DFT results

DD-PBE0 on HSE06 geometries run on 2H-aluminium nitride, N–Zr complex (N_{i}–Zr_{Al}), charge -1, spin 1/2, about C1 symmetry, nucleus: Al with 5 N at 1.93 to 2.01 Å, 3.76 Å from the atom with the most spin (remark: this charge is never the stable one) finished: quadrupole coupling eQVzz/h of ²⁷Al = 2.09 MHz, net spin on the atom (in its Voronoi cell) = 0.017 electrons